Calculated properties

a mean-field microkinetic model on optB88-vdW//rev-vdW-DF2 (worse than guessing on published processes) gives thermal ALD of RuAl on Al-terminated RuAl(100) from Ru(acac)3, then AlH(CH3)2 (doses: 10 Pa for 2 s then 100 Pa for 10 s, with 5 s purges, acac: acetylacetonate) (remark: this model missed its lab check; the model has no sink for the precursor's carbon, so any that stays limits growth; saturation is unsure, as dense layers rebuild the surface; growth, off the film's composition, with solid Al2O3 favoured; the co-reactant alone keeps depositing its own metal) a net Al deposition per ALD cycle at 300 °C of 5.3 atoms/nm² and a net Ru deposition per ALD cycle at 300 °C of 0.69 atoms/nm².

PBE0-D3(BJ)//ωB97X-D3(BJ) predicts that the gas-phase dissociative electron attachment e⁻ + GeCl(OH)2 → Ge(OH)2 + Cl⁻ (remark: not checked against measurements) has a thermochemical reaction threshold ΔE(0 K) of -1.55 eV.

PBE0-D3(BJ)//ωB97X-D3(BJ) gives the gas-phase dissociative ionization e⁻ + ScCl3(NCMe) → ScCl3 + MeCN⁺ + 2 e⁻ (NCMe: acetonitrile) (remark: not checked against measurements) a thermochemical reaction threshold ΔE(0 K) of 13.16 eV.

r²SCAN-D4//ωB97X-D3(BJ) gives the gas-phase reaction Ru(dmbd)(CO)2 + SiH3NHSiH3 → RuH(N(SiH3)2)(dmbd)(CO)2 (second reactant: a molecular model of an imide bridge; surface modeled: silicon nitride; dmbd: 2,3-dimethylbutadiene) (remark: not checked against measurements) an enthalpic barrier at 298 K from infinitely separated reactants along the singlet reaction path of 51.2 kJ mol⁻¹.

RPBE gives substitutional F (F_Al) in the off-centre configuration in Al$_{3}$Ru$_{2}$ (space group I4/mmm) (the 2a Al site) (remark: not checked against measurements) a formation energy relative to the most stable F site in the extreme Ru-rich limit, where a native defect has zero formation energy of 1.94 eV, a formation energy relative to the most stable F site in the extreme Al-rich limit, where a native defect has zero formation energy of 5.17 eV and a formation energy relative to the most stable F site, at the midpoint of the chemical potential range of 3.44 eV.

HSE06 predicts that a defect pair of Al replacing Si and Al replacing Si in α-quartz SiO$_{2}$ (charge -1, spin 1/2, about C1 symmetry, nucleus: O with 1 Si at 1.58 Å and 1 Al at 1.70 Å, 2.73 Å from the atom with the most spin) has an isotropic part of the ¹⁷O hyperfine tensor of -2.87 MHz, a uniaxial hyperfine constant b of the oxygen-17 nucleus (A∥ = a + 2b) of -8.51 MHz, a ¹⁷O quadrupole coupling constant of -3.59 MHz, an EFG asymmetry parameter η of 0.57, a Voronoi spin population of the atom of 0.046 electrons and an atomic s spin population ρ$_{s}$ (PAW sphere) of 0.001 electrons.

transition-state theory on rev-vdW-DF2//r²SCAN+rVV10 predicts that the reaction [C4H10O3Si]H* + MoO2Cl2 → [C4H10O3Si]MoO2Cl* + HCl at a full inhibitor layer of butyltrihydroxysilane (bound by Si(nBu)(OH)3 + NH2* → SiC4H11O3* + NH3; 3.4 per nm²), less one molecule per cell, on amorphous Si$_{3}$N$_{4}$ with 4.3×10¹⁴ cm⁻² NH$_{2}$ and 4.3×10¹⁴ cm⁻² NH (1.16 nm² cell, gas at 10 Pa) (remark: not checked against measurements; its edge-sharing tetrahedra may be unusually reactive; one patch of a glass that a learned potential made; the reference layer relaxed to a lower form; the slab has a lower form; with estimated vibrations) has a base-10 logarithm of the per-site net rate in s⁻¹ at 250 °C, assuming no competing reactions of -0.4, a base-10 logarithm of the per-site net rate in s⁻¹ at 400 °C, assuming no competing reactions of -0.5 and a base-10 logarithm of the per-site net rate in s⁻¹ at 550 °C, assuming no competing reactions of -0.6.

GGA-PBEsol gives the step along [1-11] on the (110) surface of Ta (space group Im-3m) (unreconstructed, one layer high, from the vicinal (4 3 -1) surface with terraces 9.4 Å wide) an E$_{step}$(unrelaxed) − E$_{step}$(relaxed) per step period of 147 meV, a total coordination deficit per step period relative to the terraces (r$_{cut}$ = 3.41 Å) of 2, a unit cell length along the step edge of 2.84 Å and a ledge height of 2.32 Å.

r²SCAN predicts that a Zn atom (neighbours O at 1.94, 2.06 and 2.17 Å; H at 1.61 Å; nearest metal Zn at 2.89 Å; 1.61 Å from the defect) at an O vacancy holding two H (charge 0; as two H on metals; the missing O was bonded to 2 Ga and 2 Zn; nearest metals Ga at 1.8 Å, Zn at 2.1 Å, Ga at 2.7 Å, Zn at 2.7 Å and Zn at 3.6 Å) in low-density non-crystalline InGaZnO$_{4}$ (mass density 5.24 g/cm³) (remark: such values missed their lab check; a learned potential made the glass; includes a lasting rearrangement of the glass) has a ⁶⁷Zn quadrupole coupling C_Q (eQV_zz/h) of 25.1 MHz and an EFG asymmetry parameter η of 0.75.

GGA-PBEsol gives one Mn adatom on the clean monoclinic HfO$_{2}$(-111) surface (unreacted with the surface) (remark: the same calculation in r2SCAN+rVV10 missed its lab check; rests on an intact structure that is metastable against reacting with the surface) an energy gain on adsorption of an isolated atom, E(slab) + E(free atom) − E(adatom/slab) of 1.54 eV.

transition-state theory on r²SCAN+rVV10 predicts that MoF6 adsorbed on a full inhibitor layer of butylphosphonic acid (bound by BuPO3H2 + OH* → PC4H10O3* + H2O; 5.4 per nm²) on amorphous Al$_{2}$O$_{3}$ with 7.2 OH/nm² (1.11 nm² cell) (remark: not checked against measurements; one patch of a glass that a learned potential made; the reference layer relaxed to a lower form; the slab has a lower form; with estimated vibrations) has a log10 of the molecular desorption rate constant in s⁻¹ at 250 °C of 12.9.

r²SCAN gives tetragonal (P42/nmc) HfO2 with Al on 6.25% of the cation sites and Nb on 6.25% of the cation sites (clamped to the polar phase's (001) plane at -2% biaxial strain, in its own lowest orientation, one quasi-random Hf28Al2Nb2O64 cell) (remark: the same calculation in r2SCAN+rVV10 missed its lab check; the tetragonal cell is distorted, and is tetragonal only on average) a tr(ε^S)/3 (static, relative) of 26.4, a static ε$_{zz}$ at fixed strain (z along both the film normal and the fourfold axis) of 17.3, a minimum principal value of the static relative permittivity tensor at fixed strain of 17.2, a middle eigenvalue of the static dielectric tensor at fixed strain of 28.8 and a highest principal static relative permittivity at constant strain of 33.4.

r²SCAN gives an O atom (bonded to 2 In and 2 Zn; 3.70 Å from the defect) at interstitial H (charge +1; as a hydroxyl; nearest metals Zn at 2.3 Å, Zn at 2.3 Å, Zn at 2.7 Å, Zn at 2.7 Å and Ga at 2.8 Å) in amorphous In-Ga-Zn-O (In:Ga:Zn = 2:1:3) (remark: such values missed their lab check; a learned potential made the glass) a ¹⁷O quadrupolar coupling constant C_Q of 1.84 MHz and an EFG asymmetry parameter η of 0.63.

r²SCAN gives the Σ11 (332)[1-10] symmetric tilt grain boundary in rock-salt TaC (remark: not checked against measurements; a lower structure may exist) a reversible work of separation into plain, relaxed crystal faces of 5.58 J m-2.

ωB97X-D3(BJ) gives gaseous LaMe2(OH)⁺ (doublet, cation of: hydroxodimethyllanthanum) a zero point energy (ZPE) of 2.129 eV.

r²SCAN+rVV10 gives ZrO$_{2}$:Gd (Pca2₁, 12.5% cation-site substitution, 3.12% of O sites vacant for charge balance) (stress-free, one quasi-random Zr28Gd4O62 cell, uniform polarization reversal through the tetragonal structure) (remark: not checked against measurements; a more distorted form of the stress-free polar phase is lower; the tetragonal structure is distorted; the reversed state isn't stable) an energy barrier to the tetragonal phase of 6.0 meV per formula unit.

PBE0-D3(BJ)//ωB97X-D3(BJ) predicts that the gas-phase dissociative ionization e⁻ + acnac → CH3CCHC(O)CH3 + NMe⁺ (rearranged) + 2 e⁻ (parent molecule: the neutral radical of the 4-methylamino-3-penten-2-onato ligand) (remark: not checked against measurements) has a thermochemical reaction threshold ΔE(0 K) of 11.66 eV.

harmonic transition-state theory on rev-vdW-DF2 gives the reaction Ru(cymene)* + O* → Ru(cyclo[C(CH(CH3)2)CHCHC(CH2)CHCH])* + OH* on Ru(0001) (cymene: p-cymene) (remark: this method missed its lab check on barriers; no saddle, and the path may rise further) a common logarithm of the rate constant of the forward reaction in s⁻¹ per site, at 200 °C and unit coverages of -1.9, a common logarithm of the rate constant of the forward reaction in s⁻¹ per site, at 300 °C and unit coverages of 0.6, a common logarithm of the rate constant of the forward reaction in s⁻¹ per site, at 400 °C and unit coverages of 2.4 and a 300 °C reverse rate constant per site at unit coverages, log10(k/s⁻¹) of 2.1.

scalar-relativistic Hartree-Fock predicts that a single gas-phase pair of neutral Rb and Ba atoms (lowest electronic state found, spin-unrestricted) (remark: unlike r2SCAN's) has a number of excess majority-spin electrons at a distance of 0.5 Å of 3, a number of excess majority-spin electrons at a distance of 0.6 Å of 3, a number of excess majority-spin electrons at a distance of 1.2 Å of 5 and a number of excess majority-spin electrons at a distance of 1.3 Å of 3.

HSE06 on r²SCAN geometries predicts that Ia-3 In$_{2}$O$_{3}$ containing 1.9×10²¹ Sc atoms/cm³ in place of 6.25% of the In atoms (periodic array of neutral dopants, site beside 6 O, at the undoped r2SCAN lattice, site symmetry 2, no spin-orbit coupling) (remark: not checked against measurements; another form is close in energy, and other methods may prefer it) has a no. of free carriers per dopant (host conduction or valence band) of 0.00 and a calculated energy gap between the highest occupied and lowest unoccupied bands of the doped cell on the k-point mesh of 2.743 eV.

r²SCAN gives Pbcn-phase Hf$_{0.5}$Zr$_{0.5}$O$_{2}$ with Ga and Ta substituting 12.5% and 12.5% of the cations, respectively (stress-free, one quasi-random Hf12Zr12Ga4Ta4O64 cell) (remark: not checked against measurements) a relative energy with respect to the ferroelectric Pca2_1 phase of -12.9 meV per formula unit.

r²SCAN gives vacancy-mediated migration of Mo in WC (space group P-6m2) (on W's site, paired with a vacancy of W) a Q$_{Bader}$(Mo), lowest-energy state of 1.34 e, a local magnetic moment on Mo in the most stable configuration of 0.0 μB, a relaxation volume Ω$_{rel}$ of the lowest-energy state of -2.3 Å^3 and a shortest Mo–C interatomic distance in the most stable configuration of 2.20 Å.

transition-state theory on HSE06-D3(BJ)//r²SCAN+rVV10 predicts that the reaction H* + H* → H2(g) (recombinative desorption) at neighbouring atoms of two dimers in one row (Ge-H and Ge-H) on otherwise clean pseudomorphic Si$_{0.5}$Ge$_{0.5}$(001)-2×1 on Si (−2.0% in-plane strain) (2.36 nm² cell) (remark: r2SCAN+rVV10 missed its lab check on barriers; a state with two lone dangling bonds may have a lower, spin-polarized form; one random arrangement of the alloy) has a log10(k/s⁻¹) at 400 °C of 2.8, a log10(k/s⁻¹) at 600 °C of 5.2, a log10(k/s⁻¹) at 800 °C of 6.7 and a log10(k/s⁻¹) at 1000 °C of 7.7.

rev-vdW-DF2 predicts that SiO* on tetragonal MoSi$_{2}$(110) (Mo/Si termination) (remark: this method missed its lab check) has an adsorption energy, with more negative values meaning stronger binding of -2.40 eV and a formation energy relative to H$_{2}$O(g), SiH$_{4}$(g) and H$_{2}$(g) of -1.09 eV.